Computed values

1. zinc-blende ZnSe in F-43m, Li on Zn's site, charge -1, Td symmetry: r2SCAN Li–Se separation averaged over 4 neighbours of the defect's lithium atom (64-site supercell, single-k-point sampling) 2.473 angstrom, net integrated spin magnetization 0 μ_B